| Formula | System | Functional | Remark | TS energy relative to separated reactants [eV] | Change in transition-state energy on inhibition, inhibited minus uninhibited, most favourable site on each surface [eV] |
|---|---|---|---|---|---|
| bare W(110) slab | reaction MoCl5 → MoCl4* + Cl* at a full inhibitor layer of imidazole (bound by imidazole → C3H3N2* + ½ H2; 6.1 per nm²), A = 1.48 nm² per cell | r2SCAN+rVV10 | not checked against measurements; the inhibitors move aside, over an unknown barrier | -2.17 | 4.59 |